compound & space group & system & theory & remark & result \\
\hline
octafluorocyclobutane adsorbed on hydroxylated anatase TiO2(001), with 4.7 terminal OH per nm² & - & coverage 0.78 per nm², intact & r²SCAN+rVV10 & the real surface's reconstruction is left out & net charge of the adsorbed species by Bader partitioning -0.03 e; adsorbate-induced shift of the vacuum level -0.07 eV \\
thermal ALD of RhAl on Al/Rh-terminated RhAl(110) from [RhCl(CO)2]2, then AlI3, then H2 & - & doses: 10 Pa for 2 s then 100 Pa for 10 s then 100 Pa for 10 s, with 5 s purges & a mean-field microkinetic model on r²SCAN+rVV10//rev-vdW-DF2 (worse than guessing on published processes) & this model missed its lab check; growth from the precursor alone may be false; the model has no sink for the precursor's carbon, so any that stays limits growth; no sign that the precursor is stable & upper temperature limit of the ALD window (scanned from 50 to 400 °C) 350 °C \\
C$_2$H$_2$_ad → 2 CH_ad on Ir(211) & - & - & optB88-vdW//rev-vdW-DF2 & the same calculation in rev-vdW-DF2 missed its lab check & energy barrier for the surface reaction from the adsorbed initial state 1.16 eV; E$_a$,app (from the gas-phase reactant) -2.05 eV \\
Si(001)-(2×1) surface terminated with hydrogen except at the reaction site & - & band of the bend of GeH bonded to three Si (2 modes per cell) at the reacting site after the step Cl* + H* → HCl(g) (with one atom from each of two neighbouring top atoms that aren't dimerised (SiH-Cl and GeH-H); each site atom also has an outer H), 2.4 nm² per periodic cell & DFT-PBEsol & not checked against measurements; the product may have lower forms & IR intensity per cell from the dynamic dipole normal to the surface 0.1 km/mol \\
lone copper adatom at an A step on Cu(111) whose edge has aluminum in every second site & - & - & transition-state theory on PBEsol with r²SCAN+rVV10's prefactor & the same calculation in r2SCAN+rVV10 missed its lab check on barriers; the added element's arrangement is assumed & step-edge diffusion hop rate per path along the lower side of the step at 25 °C 1.1e+06 s⁻¹; step-edge diffusion hop rate per path along the lower side of the step at 100 °C 2.3e+07 s⁻¹; step-edge diffusion hop rate per path along the lower side of the step at 250 °C 7.4e+08 s⁻¹; step-edge diffusion hop rate per path along the lower side of the step at 400 °C 5e+09 s⁻¹ \\
gaseous Ti(SH)3 & - & name: tris(sulfanyl)titanium & ωB97M-V//ωB97X-D3(BJ) & - & cation relaxation energy (E$_{relaxed}$ − E$_{neutral}$ geometry) -0.40 eV; energy change on structural relaxation of the anion after vertical electron attachment -0.47 eV \\
vacancy-compensated La-doped HfO$_2$ (monoclinic, P21/c) with 6.25% La on cation sites and 1.56% vacancies on O sites & - & stress-free, Hf$_{30}$La$_2$O$_{63}$ SQS supercell, one configuration & r²SCAN+rVV10 & - & mean atomic charge of La from Bader analysis 2.13 e; mean atomic charge of Hf from Bader analysis 2.72 e; mean atomic charge of O from Bader analysis -1.36 e \\
bixbyite In$_2$O$_3$ & Ia-3 & S on the O site, total magnetic moment 1 μB for q = +1 and 0 μB for q = 0 & DD-r²SCAN & one charge is never the lowest (negative U); the host also self-traps holes; such barriers missed their lab check, and real ones can be far lower & Marcus barrier for hole capture in charge state 0 0.02 eV \\
wurtzite GaN with As on 2.08% of the anion sites & - & stress-free, Ga48N47As cell, single domain & DFT-PBEsol & the same calculation in r2SCAN+rVV10 missed its lab check & piezoelectric charge coefficient (d33) 2.6 pm/V; piezoelectric charge coefficient (d31) -1.4 pm/V; piezoelectric charge coefficient (d15) -3.1 pm/V; d$_{33}$,f of a substrate-clamped film along the c axis 1.91 pm/V \\
beta-Si$_3$N$_4$ & - & As on the N site, at the N site with 3 Si neighbors (average distance 1.74 Å), spin moment 0 μB in the 0 charge state and 1 μB in the -1 charge state & HISS + one-dimensional multiphonon theory with HSE06 coupling & one charge is never the lowest (negative U); from an extrapolated curve; such values missed their lab check badly, and real capture can be far faster & σ$_n$ (direct multiphonon, 300 K, q = 0) 2.5e-16 cm² \\
beryllium oxide (BeO) & P6$_3$mc & γ-line for a rigid shift of 1/3[-12-10] on the (10-10) plane, interplanar spacing at the slip plane 1.54 Å, 2% biaxial tensile strain in the slip plane & HSE06 on r²SCAN geometries & not checked against measurements & unstable stacking energy, atoms relaxed laterally as well as along the fault normal 2384 mJ/m² \\
reaction Pt(acac)2* → Pt(acac)* + acac* on Si-terminated PtSi(011) (axes b < a < c) & - & acac: acetylacetonate & RPBE//rev-vdW-DF2 & this method puts whole depositions too far uphill & ΔE of reaction with adsorbates at infinite separation -2.72 eV \\
amorphous InGaZnO4 & - & H atom (neighbours Zn at 1.71 Å (which has 3 O), Ga at 1.86 Å (4 O), Zn at 2.02 Å (4 O); nearest O at 2.44 and 2.57 Å) at an O vacancy holding one H (charge +1; as H on metal; the missing O was bonded to 1 Ga and 2 Zn; nearest metals Zn at 1.9 Å, Zn at 2.1 Å, Ga at 2.1 Å, Zn at 2.8 Å and In at 3.3 Å) & DFT (r2SCAN) & such values missed their lab check, which had only other elements; a learned potential made the glass; includes a lasting rearrangement of the glass; the sign means little, as η is near 1 & quadrupolar coupling C_Q(²H) 0.041 MHz; quadrupolar asymmetry 0.96 \\
the gas-phase reaction NbBr5 → NbBr4 + Br & - & - & a collision-limit estimate on PBE0-D3(BJ) with Lindemann falloff & not checked against measurements & log10(k$_{max}$ / s⁻¹) at 300 °C in 100 Pa N$_2$, with k$_{max}$ an upper bound on the rate constant -2.6 \\
α-cristobalite SiO2(101) with 4.9 Si-H per nm² & - & etch step (*O)3SiH + HCl(g) → (*O)3SiCl + H2(g) (HCl replacing H), A$_{cell}$ = 1.63 nm² & HSE06-D3(BJ)//r²SCAN+rVV10 with a CCSD(T) cluster correction & r2SCAN+rVV10 missed its lab check on barriers & forward barrier from the adsorbed state 2.03 eV; transition-state energy minus the sum of the isolated reactant energies 1.81 eV; backward barrier from the surface-bound products 2.78 eV; overall energy barrier (largest increase from any state to a subsequent one, including desorption) 2.03 eV \\
TiSi2 & Fddd & (111) surface, C54 structure, axes b < a < c, 18.6 Å slab, relaxed in the 1×1 cell, cut between atomic planes 0.28 Å apart, with Si outermost on both sides, for the Ti atom 1.72 Å below the outermost atom & DFT (r2SCAN) & - & out-of-plane displacement Δz from the bulk site (positive outward) 0.15 Å; in-plane displacement from the bulk position 0.03 Å; q$_{Bader}$ 1.26 e; nearest Ti–Si separation 2.593 Å \\